DFT results

Calculations on a PbS(110)/tetragonal HfO2(100) stack with r2SCAN+rVV10 with HSE06 band edges (remark: this method missed its lab check) yield a band offset CBM(PbS) − CBM(HfO2) of -3.28 eV.
Calculations on a SnS2(0001)/Bi2Te2Se(0001) stack with r2SCAN+rVV10 with HSE06 band edges (remark: this method missed its lab check) yield a band offset CBM(SnS2) − CBM(Bi2Te2Se) of 0.25 eV.
Calculations on a BiPO4(0001)/hexagonal BN(0001) stack with r2SCAN+rVV10 with HSE06 band edges (remark: this method missed its lab check) yield a band offset CBM(BiPO4) − CBM(BN) of -1.91 eV.
With r2SCAN+rVV10 with HSE06 band edges, we obtain for an Ag2SO4(001)/PbS(100) stack (remark: this method missed its lab check) a band offset CBM(Ag2SO4) − CBM(PbS) of 1.37 eV.
With r2SCAN+rVV10 with HSE06 band edges, we obtain for a LaOBr(001)/PbClF(001) stack (remark: this method missed its lab check) a band offset CBM(LaOBr) − CBM(PbClF) of 1.37 eV.
With r2SCAN+rVV10 with HSE06 band edges, we obtain for a PbS(100)/IrAs3(100) stack (remark: this method missed its lab check) a band offset CBM(PbS) − CBM(IrAs3) of -0.73 eV.
Calculations on Fm-3m PbSe(111) on Pmn21 Ag3AsS4(010) with r2SCAN+rVV10 with HSE06 band edges (remark: this method missed its lab check) yield a band offset CBM(PbSe) − CBM(Ag3AsS4) of 0.12 eV.
Calculations on a Ge(110)/Ga2AsP(112) [zincblende (110)] stack, fit 2 with r2SCAN+rVV10 with dielectric-dependent hybrid r2SCAN band edges (remark: not checked against measurements) yield a band offset CBM(Ge) − CBM(Ga2AsP) of -0.40 eV.
With r2SCAN+rVV10 with HSE06 band edges, we obtain for a PbS(100)/Rb2S5(001) stack (remark: this method missed its lab check) a band offset CBM(PbS) − CBM(Rb2S5) of -1.32 eV.
With r2SCAN+rVV10 with HSE06 band edges, we obtain for Fm-3m LiBr(100) on P4/nmm BiOF(001) (remark: this method missed its lab check) a band offset CBM(LiBr) − CBM(BiOF) of 3.47 eV.
With r2SCAN+rVV10 with dielectric-dependent hybrid r2SCAN band edges, we obtain for a GaAs(111)B/AlP(111)A stack, fit 3 (remark: not checked against measurements) a band offset CBM(GaAs) − CBM(AlP) of 0.04 eV.
Calculations on a BP(110)/PbS(100) stack with r2SCAN+rVV10 with HSE06 band edges (remark: this method missed its lab check) yield a band offset CBM(BP) − CBM(PbS) of 0.90 eV.
Calculations on Pca21 HfO2(100) on R-3m GeSb2Te4(0001) with r2SCAN+rVV10 with HSE06 band edges (remark: this method missed its lab check) yield a band offset CBM(HfO2) − CBM(GeSb2Te4) of 2.62 eV.
Calculations on a GeSb2Te4(0001)/Cs2TeCl6(111) stack with r2SCAN+rVV10 with HSE06 band edges (remark: this method missed its lab check) yield a band offset CBM(GeSb2Te4) − CBM(Cs2TeCl6) of -0.97 eV.
Calculations on a Bi2O3(11-1)/MgBr2(0001) stack with r2SCAN+rVV10 with HSE06 band edges (remark: this method missed its lab check) yield a band offset CBM(Bi2O3) − CBM(MgBr2) of -0.28 eV.
With r2SCAN+rVV10 with HSE06 band edges, we obtain for R-3m Bi2Te2S(0001) on Pmn21 Cu2HgSiS4(010) (remark: this method missed its lab check) a band offset CBM(Bi2Te2S) − CBM(Cu2HgSiS4) of -1.00 eV.